{"formula": "MgRuGa", "sg": "Amm2", "xc": "PET-MAD-S 1.6 (machine-learned potential)", "average volume per atom [Å³ per atom]": 15}
{"formula": "A15 V3Pd", "case": "Ca at the vanadium position (Ca_V), substituted fraction x = 1/24", "xc": "PET-OMat-S (machine-learned potential)", "ΔE_sub [eV]": 2.5}
{"formula": "Ta2WMo2", "sg": "Fmm2", "case": "(010) surface, 4.6 Å film", "xc": "MS0", "remark": "doubtful: it includes the strain energy of another functional's geometry", "surface energy γ [J/m2]": 2.9}
{"formula": "CaAl2O4", "sg": "P21/m, No. 11", "case": "Pt at the Al position (PtAl) (site 2 of 2), 25% Pt doping", "xc": "r²SCAN+D3(BJ)", "calculated widest band gap in the vicinity of the Fermi level [eV]": 1.011, "calculated HOMO-LUMO gap [eV]": 0.000}
{"formula": "In3Ga2Te3Se2", "sg": "I4/mmm", "xc": "PBEsol", "a-axis length [Å]": 4.165, "unit-cell parameter c [Å]": 29.38, "crystallographic density Dx [g/cm³]": 6.675, "average nearest-neighbour interatomic distance [Å]": 2.867, "separation of the closest pair of atoms [Å]": 2.776}
{"formula": "Ca3HfZr2N6", "sg": "C2/m, No. 12", "xc": "PBEsol", "average volume per atom [Å³ per atom]": 13}
{"formula": "Ba4Pd3", "sg": "I-43d, No. 220", "case": "Li at the Pd position (LiPd), substituted fraction x = 1/12", "xc": "PET-OMat-S (machine-learned potential)", "ΔE_sub [eV]": 1.4}
{"formula": "KBO2", "sg": "R-3c", "case": "neutral B vacancy, 48-atom cell", "xc": "HSE06", "calculated widest band gap in the vicinity of the Fermi level [eV]": 2.943, "calculated HOMO-LUMO gap [eV]": 2.943, "total magnetization of the cell [μ_B]": 1, "largest local magnetic moment (spin contribution) [μ_B]": 0.428}
{"formula": "BaSrBiAt", "sg": "R3m, No. 160", "case": "neutral Sr vacancy defect (VSr), 28-atom supercell", "xc": "r2SCAN", "total magnetization of the cell [μ_B]": 2, "largest local magnetic moment (spin contribution) [μ_B]": 0.360}
{"formula": "In5N3P2", "sg": "Cm", "xc": "HSE06", "density of states within about 0.4 eV of the Fermi energy [states/eV per atom]": 0.057}
{"formula": "CaRhPtGa2", "sg": "P4/nmm, No. 129", "xc": "r2SCAN", "remark": "doubtful", "density of states within about 0.2 eV of the Fermi energy [states/eV per atom]": 0.339}
{"formula": "Ca2Pd2Al4SiGe", "sg": "Amm2, No. 38", "xc": "PET-MAD-S 1.6 (machine-learned potential)", "transverse acoustic velocity vT in polycrystalline form [km/s]": 3.134, "Debye temperature from elastic wave velocities [K]": 390.6}